Calculated properties

## monoclinic ordered In₀.₅Ga₀.₅Se₀.₂₅Te₀.₇₅ [Cm, no. 8]
OFR2 results
density of states N(E) averaged over approximately EF ± 0.4 eV: 0.398 states/eV per atom

## tetragonal Mg₃RhAg₂ [P4/mmm, no. 123], In_Mg center (13-fold site), 1-in-12 replacement
LDA results
remark: doubtful: it includes the strain energy of another functional's geometry
substitutional energy: 0.04 eV

## (0001) hexagonal NpPd₃ surface [P6₃/mmc, no. 194], 16.5 Å thick layer
LDA results
density of states N(E) averaged over approximately EF ± 0.2 eV: 3.019 states/eV per atom
spin polarization near the Fermi level: 92.33 %
largest local spin magnetic moment μ_spin: 3.414 Bohr magnetons

## (111) cubic Pd₆Zn₂B surface [Fm3̄m, no. 225], 18.3 Å thick layer
BEEF-vdW results
density of states N(E) averaged over approximately EF ± 0.2 eV: 0.262 states/eV per atom